DFT results

[mBEEF] AuPd6Sb2 in C2/m, (010) face, slab thickness = 8.3 Å (remark: doubtful: it includes the strain energy of another functional's geometry): surface formation energy = 1.0 J/m^2
[r2SCAN meta-GGA] Zn2Cd2S3Te in R3m, Cl_Te, sublattice concentration 1/4: substitutional energy = -0.7 eV
[r²SCAN+D4] AuCuRb2Cl6 in I4/mmm, neutral V_Au, supercell of 40 atoms (remark: doubtful): computed electronic gap between occupied and empty levels = 0.000 eV
[r2SCAN meta-GGA] Au4Pd2Ba in I4/mmm, (100) face, slab thickness = 10.5 Å: density of states within about 0.2 eV of the Fermi energy = 0.334 states/eV per atom
[TM] Au2Ag7Sn3 in Amm2, Ga substituting for Sn (next to 6 Ag and 6 Sn), 1 in 9 (remark: doubtful: it includes the strain energy of another functional's geometry): substitutional energy = -0.3 eV
[MS2] beryllium diphosphide in P4_12_12, (001) face, slab thickness = 17.0 Å: ionization potential = 5.6 eV
[TM] Y2NiN2 in I4/mmm, Co substituting for Ni, 1 in 5 (remark: doubtful: it includes the strain energy of another functional's geometry): substitutional energy = 0.3 eV
[HSE06 hybrid DFT] AuPt in P6_3/mmc, neutral V_Pt, supercell of 48 atoms: density of states within about 0.4 eV of the Fermi energy = 0.434 states/eV per atom